Crystal, Case, Theory, Remark, Result
reaction Ru(cyclo[C(CHCH3)CHCHCHCH])(EtCp)* → Ru(EtCp)* + cyclo[C(CHCH3)CHCHCHCH]* on Ru/Si-terminated CsCl-type RuSi(110), -, harmonic transition-state theory on optB88-vdW//rev-vdW-DF2, the same calculation in rev-vdW-DF2 missed its lab check on barriers, "log10(k1/s⁻¹), forward step, T = 200 °C 11.3; log10(k1/s⁻¹), forward step, T = 300 °C 11.7; log10(k1/s⁻¹), forward step, T = 400 °C 11.9; 300 °C reverse rate constant per site at unit coverages, log10(k/s⁻¹) 3.8"
"loss of one H atom from adsorbed CH3C(CH3)N to the Mo(110) surface, leaving CH3C(CH2)N* and H*", -, harmonic transition-state theory on rev-vdW-DF2, this method missed its lab check on barriers, "log10(k1/s⁻¹), forward step, T = 200 °C 8.2; log10(k1/s⁻¹), forward step, T = 300 °C 8.9; log10(k1/s⁻¹), forward step, T = 400 °C 9.5; 300 °C reverse rate constant per site at unit coverages, log10(k/s⁻¹) 2.7"
the reaction Cu(P(CH3)3)(acac)* + H* → Cu(P(CH3)3)* + Hacac* on Al-terminated θ-CuAl2(001), "Hacac: acetylacetone (enol), acac: acetylacetonate", harmonic transition-state theory on rev-vdW-DF2, "this method missed its lab check on barriers; a bond is so stretched that an adsorbate may be little more than its pieces; the barrier may be far too high, as the path may not begin at the reactant's lowest pose; probably too high; only an estimate, as no saddle converged", "log10(kf/s⁻¹) at 200 °C, per site at unit coverages -3.0; log10(kf/s⁻¹) at 300 °C, per site at unit coverages 0.2; log10(kf/s⁻¹) at 400 °C, per site at unit coverages 2.5"
surface reaction Zn(C2H5)2Cl(ads) + RuCl3(ads) → Ru(C2H5)Cl3(ads) + Zn(C2H5)Cl(ads) on Ru(0001), -, harmonic transition-state theory on RPBE//rev-vdW-DF2, "only an estimate, as no saddle converged; a reactant or product has no intact minimum", "log10(kf/s⁻¹) at 200 °C, per site at unit coverages 11.5; log10(kf/s⁻¹) at 300 °C, per site at unit coverages 11.7; log10(kf/s⁻¹) at 400 °C, per site at unit coverages 11.8"
the reaction Ta(CH3NCH2)* → Ta* + CH3NCH2* on Si-terminated TaSi2(10-12), -, harmonic transition-state theory on r²SCAN+rVV10//rev-vdW-DF2, the same calculation in rev-vdW-DF2 missed its lab check on barriers, "log10(k1/s⁻¹), forward step, T = 200 °C -7.7; log10(k1/s⁻¹), forward step, T = 300 °C -4.2; log10(k1/s⁻¹), forward step, T = 400 °C -1.7; 300 °C reverse rate constant per site at unit coverages, log10(k/s⁻¹) 3.7"
the reaction Co(CO)* → Co* + CO* on Co/Si-terminated CoSi(100) precovered with 13.7 Si per nm², 1.17 nm² cell, harmonic transition-state theory on optB88-vdW//rev-vdW-DF2, "the same calculation in rev-vdW-DF2 missed its lab check on clean surfaces' barriers; the barrier may be too high, as the path starts above the reactants' lowest state; the saddle has no imaginary mode on a rigid slab", "log10(k1/s⁻¹), forward step, T = 200 °C -4.4; log10(k1/s⁻¹), forward step, T = 300 °C -1.5; log10(k1/s⁻¹), forward step, T = 400 °C 0.6"
reaction TiF4* + SiI3* → TiF3* + SiFI3* on Si-terminated C49-TiSi2(021) (axes a < c < b), -, harmonic transition-state theory on optB88-vdW//rev-vdW-DF2, the same calculation in rev-vdW-DF2 missed its lab check on barriers; the surface itself rearranges; an adsorbate has partly split; further bonds break past the saddle, "log10(kf/s⁻¹) at 200 °C, per site at unit coverages 7.6; log10(kf/s⁻¹) at 300 °C, per site at unit coverages 8.4; log10(kf/s⁻¹) at 400 °C, per site at unit coverages 8.9"
the reaction C2H6* → C2H5* + H* on Rh(211), -, harmonic transition-state theory on RPBE//rev-vdW-DF2, "the reactant is unbound in this method, so this means little", "log10(k1/s⁻¹), forward step, T = 200 °C 6.0; log10(k1/s⁻¹), forward step, T = 300 °C 7.1; log10(k1/s⁻¹), forward step, T = 400 °C 7.8"
reaction AlH2(Cp)* → AlH(Cp)* + H* on Al-terminated RuAl(100), -, harmonic transition-state theory on rev-vdW-DF2, this method missed its lab check on barriers; the saddle has no imaginary mode on a rigid slab, "log10(k1/s⁻¹), forward step, T = 200 °C 3.0; log10(k1/s⁻¹), forward step, T = 300 °C 4.8; log10(k1/s⁻¹), forward step, T = 400 °C 6.1; 300 °C reverse rate constant per site at unit coverages, log10(k/s⁻¹) 11.0; common logarithm of the reaction probability per molecule striking the surface from the gas at 300 °C 0.0"
"CH3NC(CH3)NCH2 loss from surface-bound Ni(CH3NC(CH3)NCH2), with both fragments remaining adsorbed, on Ni/Si-terminated NiSi(111)", -, harmonic transition-state theory on rev-vdW-DF2, this method missed its lab check on barriers; the saddle has no imaginary mode on a rigid slab, "log10(k1/s⁻¹), forward step, T = 200 °C 3.2; log10(k1/s⁻¹), forward step, T = 300 °C 4.7; log10(k1/s⁻¹), forward step, T = 400 °C 5.7; 300 °C reverse rate constant per site at unit coverages, log10(k/s⁻¹) 7.0"
the reaction CCN* → C2* + N* on Al/Sc-terminated Al3Sc(111), -, harmonic transition-state theory on rev-vdW-DF2, this method missed its lab check on barriers; the surface itself rearranges, "log10(k1/s⁻¹), forward step, T = 200 °C 3.6; log10(k1/s⁻¹), forward step, T = 300 °C 5.2; log10(k1/s⁻¹), forward step, T = 400 °C 6.4; 300 °C reverse rate constant per site at unit coverages, log10(k/s⁻¹) 1.4"
the reaction AlI* → Al* + I* on Al/Ni-terminated NiAl(110) precovered with 3.2 I per nm², 0.94 nm² cell, harmonic transition-state theory on rev-vdW-DF2, "this method missed its lab check on clean surfaces' barriers; the barrier may be too high, as the path starts above the reactants' lowest state; an earlier saddle may be higher", "log10(k1/s⁻¹), forward step, T = 200 °C -0.6; log10(k1/s⁻¹), forward step, T = 300 °C 1.8; log10(k1/s⁻¹), forward step, T = 400 °C 3.5; 300 °C reverse rate constant per site at unit coverages, log10(k/s⁻¹) 6.4"
the reaction Ir(MeCp)* → Ir(cyclo[C(CH2)CHCHCHCH])* + H* on Ir(111), -, harmonic transition-state theory on RPBE//rev-vdW-DF2, "the barrier may be too low, as DFT didn't follow the whole path", "log10(k1/s⁻¹), forward step, T = 200 °C 1.9; log10(k1/s⁻¹), forward step, T = 300 °C 3.7; log10(k1/s⁻¹), forward step, T = 400 °C 5.0; 300 °C reverse rate constant per site at unit coverages, log10(k/s⁻¹) 8.0"
bond scission in MoO(NH2)Cl2* to give MoOCl2* and NH2* on a β-Mo2N(001) slab terminated by Mo and N atoms, -, harmonic transition-state theory on optB88-vdW//rev-vdW-DF2, the same calculation in rev-vdW-DF2 missed its lab check on barriers, "log10(k1/s⁻¹), forward step, T = 200 °C 0.5; log10(k1/s⁻¹), forward step, T = 300 °C 2.8; log10(k1/s⁻¹), forward step, T = 400 °C 4.3; 300 °C reverse rate constant per site at unit coverages, log10(k/s⁻¹) 9.1"
reaction Al(CH3CH(CH2)CH3)(Cp)* → Al(Cp)* + CH3CH(CH2)CH3* on Al-terminated Al3Ti(110), -, harmonic transition-state theory on rev-vdW-DF2, "this method missed its lab check on barriers; no saddle, as the path falls straight to the products", "log10(k1/s⁻¹), forward step, T = 200 °C 11.8; log10(k1/s⁻¹), forward step, T = 300 °C 12.0; log10(k1/s⁻¹), forward step, T = 400 °C 12.1; 300 °C reverse rate constant per site at unit coverages, log10(k/s⁻¹) 11.6"
elementary step CH3CHC* → CH2CHC* + H* on the Si-terminated (210) surface of TiSi (cell with b < c < a), -, harmonic transition-state theory on rev-vdW-DF2, this method missed its lab check on barriers, "log10(k1/s⁻¹), forward step, T = 200 °C 8.4; log10(k1/s⁻¹), forward step, T = 300 °C 9.1; log10(k1/s⁻¹), forward step, T = 400 °C 9.5; 300 °C reverse rate constant per site at unit coverages, log10(k/s⁻¹) 9.4"
dissociation of adsorbed CH3N into adsorbed CH3 and N on the Al/Rh-terminated RhAl(110) surface, -, harmonic transition-state theory on RPBE//rev-vdW-DF2, -, "log10(k1/s⁻¹), forward step, T = 200 °C -8.6; log10(k1/s⁻¹), forward step, T = 300 °C -4.9; log10(k1/s⁻¹), forward step, T = 400 °C -2.2; 300 °C reverse rate constant per site at unit coverages, log10(k/s⁻¹) 2.8"
formation of HCl* and OH* from H2O* and Cl* on the Si-terminated (011) facet of MnP-type RhSi (b < a < c setting), -, harmonic transition-state theory on rev-vdW-DF2, this method missed its lab check on barriers; a lower minimum lies just before the saddle, "log10(kf/s⁻¹) at 200 °C, per site at unit coverages 8.9; log10(kf/s⁻¹) at 300 °C, per site at unit coverages 9.4; log10(kf/s⁻¹) at 400 °C, per site at unit coverages 9.8"
elementary step Cu(CH3CH(CH3)NC(CH3)NC(CH3)CH3)(ads) → Cu(ads) + CH3CH(CH3)NC(CH3)NC(CH3)CH3(ads) on the Cu(111) surface, -, harmonic transition-state theory on r²SCAN+rVV10//rev-vdW-DF2, the same calculation in rev-vdW-DF2 missed its lab check on barriers, "log10(k1/s⁻¹), forward step, T = 200 °C 1.5; log10(k1/s⁻¹), forward step, T = 300 °C 3.0; log10(k1/s⁻¹), forward step, T = 400 °C 4.1; 300 °C reverse rate constant per site at unit coverages, log10(k/s⁻¹) 10.8"
the reaction C2H5* → C2H4* + H* on Co(0001), -, harmonic transition-state theory on optB88-vdW//rev-vdW-DF2, the same calculation in rev-vdW-DF2 missed its lab check on barriers, "log10(k1/s⁻¹), forward step, T = 200 °C 11.2; log10(k1/s⁻¹), forward step, T = 300 °C 11.4; log10(k1/s⁻¹), forward step, T = 400 °C 11.6; 300 °C reverse rate constant per site at unit coverages, log10(k/s⁻¹) 8.1"
bromine transfer from adsorbed Ta(NH2)Br3 to the N-terminated ε-TaN(10-11) surface to form adsorbed Ta(NH2)Br2, -, harmonic transition-state theory on RPBE//rev-vdW-DF2, "no saddle, as the path falls straight to the products", "log10(k1/s⁻¹), forward step, T = 200 °C 13.0; log10(k1/s⁻¹), forward step, T = 300 °C 13.1; log10(k1/s⁻¹), forward step, T = 400 °C 13.1; 300 °C reverse rate constant per site at unit coverages, log10(k/s⁻¹) 5.3"
reaction Pt(acac)2* → Pt(acac)* + acac* on Si-terminated PtSi(011) (axes b < a < c), acac: acetylacetonate, harmonic transition-state theory on optB88-vdW//rev-vdW-DF2, the same calculation in rev-vdW-DF2 missed its lab check on barriers; DFT didn't follow the whole path, "log10(k1/s⁻¹), forward step, T = 200 °C 8.6; log10(k1/s⁻¹), forward step, T = 300 °C 9.1; log10(k1/s⁻¹), forward step, T = 400 °C 9.4; 300 °C reverse rate constant per site at unit coverages, log10(k/s⁻¹) -17.5; common logarithm of the reaction probability per molecule striking the surface from the gas at 300 °C 0.0"
step in which adsorbed N2H4 and adsorbed F react to give adsorbed NH2NH and adsorbed HF on N/Ti-terminated TiN(100), -, harmonic transition-state theory on rev-vdW-DF2, "this method missed its lab check on barriers; freeing the products takes more than this barrier; only an estimate, as no saddle converged; a reactant or product has no intact minimum", "log10(kf/s⁻¹) at 200 °C, per site at unit coverages 1.2; log10(kf/s⁻¹) at 300 °C, per site at unit coverages 3.3; log10(kf/s⁻¹) at 400 °C, per site at unit coverages 4.8"
the reaction BBB* → B2* + B* on Si-terminated CoSi2(111), -, harmonic transition-state theory on RPBE//rev-vdW-DF2, "a pose that displaces a surface atom is lower; the saddle has no imaginary mode on a rigid slab; the surface itself rearranges; a lower path, on which other bonds change too, may exist", "log10(k1/s⁻¹), forward step, T = 200 °C 3.4; log10(k1/s⁻¹), forward step, T = 300 °C 5.0; log10(k1/s⁻¹), forward step, T = 400 °C 6.1"
decomposition of surface-bound SiI3OH to surface-bound SiI3 and OH on silicon-terminated Mo3Si(110), -, harmonic transition-state theory on optB88-vdW//rev-vdW-DF2, the same calculation in rev-vdW-DF2 missed its lab check on barriers; DFT didn't follow the whole path, "log10(k1/s⁻¹), forward step, T = 200 °C 1.0; log10(k1/s⁻¹), forward step, T = 300 °C 3.1; log10(k1/s⁻¹), forward step, T = 400 °C 4.6; 300 °C reverse rate constant per site at unit coverages, log10(k/s⁻¹) 2.4; common logarithm of the reaction probability per molecule striking the surface from the gas at 300 °C 0.0"
fluorine transfer to the surface (SiF3CH3* → SiF2CH3* + F*) on tetragonal MoSi2(112) with Si termination and an initial F adatom density of 14.5 nm⁻², cell cross-section 1.24 nm^2, harmonic transition-state theory on r²SCAN+rVV10//rev-vdW-DF2, "the same calculation in rev-vdW-DF2 missed its lab check on clean surfaces' barriers; the surface itself rearranges; the layer rearranges into a lower form than its reference; an adsorbed state may be short-lived; the layer has a lower arrangement that the search missed; counts from the reactant's rearranged layer; the top may be too high, as its layer is in a higher form than the reactant's; may include a further rebuilding of the surface", "log10(k1/s⁻¹), forward step, T = 200 °C -15.7; log10(k1/s⁻¹), forward step, T = 300 °C -10.9; log10(k1/s⁻¹), forward step, T = 400 °C -7.5"
*CH3N(C)CH2 + *O → *CH3N(C)CH + *OH on W(110), -, harmonic transition-state theory on RPBE//rev-vdW-DF2, -, "log10(kf/s⁻¹) at 200 °C, per site at unit coverages -2.9; log10(kf/s⁻¹) at 300 °C, per site at unit coverages -0.1; log10(kf/s⁻¹) at 400 °C, per site at unit coverages 1.9; 300 °C reverse rate constant per site at unit coverages, log10(k/s⁻¹) 7.4"
dissociation step *Ir(CH3)(CO)3 → *Ir(CO)3 + *CH3 on the (110) facet of IrAl terminated by both Al and Ir, -, harmonic transition-state theory on RPBE//rev-vdW-DF2, -, "log10(k1/s⁻¹), forward step, T = 200 °C 0.6; log10(k1/s⁻¹), forward step, T = 300 °C 2.7; log10(k1/s⁻¹), forward step, T = 400 °C 4.3; 300 °C reverse rate constant per site at unit coverages, log10(k/s⁻¹) 0.0"